DFT results

| Compound | Functional | Remark | Result |
|---|---|---|---|
| I4/mmm ZrH2(101)/I-42d CuPN2(100) interface, coincidence cell 2 | r²SCAN+rVV10 | - | shortest distance across the interface 1.65 Å |
| In(101) on TiO2(101) (rutile structure) | r²SCAN+rVV10 | this method failed a lab check: a work of adhesion's change between two substrates | interfacial work of separation 0.630 J/m^2; work of adhesion (lesser of the work of separation and twice the metal surface energy) 0.630 J/m^2; contact angle 77.3 deg |